unsupported 6-cation-layer (100) slab cleaved from ferroelectric o-ZrO₂ (Pca21), c as the polar axis, 1 surface oxygen exchanged one-for-one for NH on each side per 26 Å² cell
functional: r²SCAN+rVV10
remark: not checked against measurements; the bare film is only metastable; sensitive to the arrangement of H
ionization potential change ΔI compared with the bare slab (bulk valence band top to vacuum level, both faces averaged): -1.02 eV

unsupported (110) nanosheet of 4 cation layers taken from the Pbcn polymorph of TiO₂ (isostructural with α-PbO₂), indices for (a, b, c) = (4.5, 5.5, 4.9) Å, 2 HF(ads) per 35 Å² on each side
functional: one-shot HSE06 on r²SCAN+rVV10 orbitals and geometries
remark: not checked against measurements; sensitive to the arrangement of H
ionization potential change ΔI compared with the bare slab (bulk valence band top to vacuum level, both faces averaged): 0.60 eV